congolite (Fe$_3$B$_7$O$_{13}$Cl) by r²SCAN+U → mean on-site interatomic force constant (IFC) for Fe 149 N/m, mean on-site interatomic force constant (IFC) for B 543 N/m, mean on-site interatomic force constant (IFC) for O 425 N/m, mean on-site interatomic force constant (IFC) for Cl 61 N/m
Cu$_9$SbAs$_2$S$_{12}$ [I-42m] by r2SCAN → mean on-site interatomic force constant (IFC) for Cu 67 N/m, mean on-site interatomic force constant (IFC) for Sb 212 N/m, mean on-site interatomic force constant (IFC) for As 198 N/m, mean on-site interatomic force constant (IFC) for S 133 N/m
Ti$_2$Lu$_2$O$_7$ [C2/m] by r2SCAN → mean on-site interatomic force constant (IFC) for Lu 254 N/m, mean on-site interatomic force constant (IFC) for Ti 504 N/m, mean on-site interatomic force constant (IFC) for O 217 N/m
Sr$_2$BaSb$_2$ [P-3m1] by r²SCAN+rVV10 → mean on-site interatomic force constant (IFC) for Ba 43 N/m, mean on-site interatomic force constant (IFC) for Sr 63 N/m, mean on-site interatomic force constant (IFC) for Sb 66 N/m
Al$_2$CaGe$_2$O$_8$ [P-3] by r2SCAN → mean on-site interatomic force constant (IFC) for Ca 108 N/m, mean on-site interatomic force constant (IFC) for Al 462 N/m, mean on-site interatomic force constant (IFC) for Ge 628 N/m, mean on-site interatomic force constant (IFC) for O 299 N/m
ZnBiO$_3$ [R3] by r2SCAN → mean on-site interatomic force constant (IFC) for Bi 303 N/m, mean on-site interatomic force constant (IFC) for Zn 105 N/m, mean on-site interatomic force constant (IFC) for O 142 N/m
BiSbTe$_3$ [P2$_1$/m] by r²SCAN+rVV10 → mean on-site interatomic force constant (IFC) for Bi 72 N/m, mean on-site interatomic force constant (IFC) for Sb 68 N/m, mean on-site interatomic force constant (IFC) for Te 63 N/m
LaKTe$_2$ [R-3m] by r²SCAN+rVV10 → mean on-site interatomic force constant (IFC) for K 29 N/m, mean on-site interatomic force constant (IFC) for La 94 N/m, mean on-site interatomic force constant (IFC) for Te 65 N/m
InCuSe$_2$ [I-42m] by r²SCAN+rVV10 → mean on-site interatomic force constant (IFC) for Cu 103 N/m, mean on-site interatomic force constant (IFC) for In 129 N/m, mean on-site interatomic force constant (IFC) for Se 129 N/m
CuBiBaSe$_3$ [P2$_1$/m] by r²SCAN+rVV10 → mean on-site interatomic force constant (IFC) for Ba 65 N/m, mean on-site interatomic force constant (IFC) for Bi 87 N/m, mean on-site interatomic force constant (IFC) for Cu 40 N/m, mean on-site interatomic force constant (IFC) for Se 80 N/m
sinoite (Si$_2$ON$_2$) by r2SCAN → mean on-site interatomic force constant (IFC) for Si 642 N/m, mean on-site interatomic force constant (IFC) for O 382 N/m, mean on-site interatomic force constant (IFC) for N 484 N/m
PN$_2$H [P2$_1$2$_1$2$_1$] by r2SCAN → mean on-site interatomic force constant (IFC) for P 832 N/m, mean on-site interatomic force constant (IFC) for N 556 N/m, mean on-site interatomic force constant (IFC) for H 254 N/m
C$_6$H$_{16}$Br$_4$Cu$_2$N$_2$ [P2$_1$/c] by r²SCAN+rVV10 → mean on-site interatomic force constant (IFC) for N 903 N/m, mean on-site interatomic force constant (IFC) for H 233 N/m, mean on-site interatomic force constant (IFC) for Cu 37 N/m, mean on-site interatomic force constant (IFC) for C 830 N/m, mean on-site interatomic force constant (IFC) for Br 55 N/m
Cs$_3$B$_{12}$H$_{12}$Cl [R-3m] by r2SCAN → mean on-site interatomic force constant (IFC) for Cs 24 N/m, mean on-site interatomic force constant (IFC) for B 444 N/m, mean on-site interatomic force constant (IFC) for H 151 N/m, mean on-site interatomic force constant (IFC) for Cl 19 N/m
SnSbBS$_4$ [P2$_1$] by r²SCAN+rVV10 → mean on-site interatomic force constant (IFC) for Sn 75 N/m, mean on-site interatomic force constant (IFC) for Sb 141 N/m, mean on-site interatomic force constant (IFC) for B 317 N/m, mean on-site interatomic force constant (IFC) for S 156 N/m
AgNaCs$_2$F$_6$ [Fm-3m] by r2SCAN → mean on-site interatomic force constant (IFC) for Cs 46 N/m, mean on-site interatomic force constant (IFC) for Na 45 N/m, mean on-site interatomic force constant (IFC) for Ag 349 N/m, mean on-site interatomic force constant (IFC) for F 75 N/m
Ac$_2$CN$_2$S$_2$ [C2/m] by r2SCAN → mean on-site interatomic force constant (IFC) for Ac 133 N/m, mean on-site interatomic force constant (IFC) for C 847 N/m, mean on-site interatomic force constant (IFC) for N 466 N/m, mean on-site interatomic force constant (IFC) for S 90 N/m
Pb$_3$Zr$_5$O [P6$_3$/mcm] by r2SCAN → mean on-site interatomic force constant (IFC) for Zr 139 N/m, mean on-site interatomic force constant (IFC) for Pb 160 N/m, mean on-site interatomic force constant (IFC) for O 58 N/m
MgAl2VO6 [P1] by r²SCAN+U → mean on-site interatomic force constant (IFC) for Mg 194 N/m, mean on-site interatomic force constant (IFC) for Al 298 N/m, mean on-site interatomic force constant (IFC) for V 437 N/m, mean on-site interatomic force constant (IFC) for O 259 N/m
SiSeS [Ima2] by r²SCAN+rVV10 → mean on-site interatomic force constant (IFC) for Si 289 N/m, mean on-site interatomic force constant (IFC) for Se 156 N/m, mean on-site interatomic force constant (IFC) for S 175 N/m
CrLaS$_3$ [Pnma] by r2SCAN → mean on-site interatomic force constant (IFC) for La 115 N/m, mean on-site interatomic force constant (IFC) for Cr 167 N/m, mean on-site interatomic force constant (IFC) for S 121 N/m
Pd$_2$CsF$_5$ [Imma] by r2SCAN → mean on-site interatomic force constant (IFC) for Cs 33 N/m, mean on-site interatomic force constant (IFC) for Pd 300 N/m, mean on-site interatomic force constant (IFC) for F 111 N/m
LiH$_3$As$_2$O$_7$ [C2/m] by r2SCAN → mean on-site interatomic force constant (IFC) for Li 60 N/m, mean on-site interatomic force constant (IFC) for H 239 N/m, mean on-site interatomic force constant (IFC) for As 708 N/m, mean on-site interatomic force constant (IFC) for O 351 N/m
Mn$_3$Cu$_2$O$_8$ [C2/m] by r²SCAN+U → mean on-site interatomic force constant (IFC) for Cu 166 N/m, mean on-site interatomic force constant (IFC) for Mn 459 N/m, mean on-site interatomic force constant (IFC) for O 236 N/m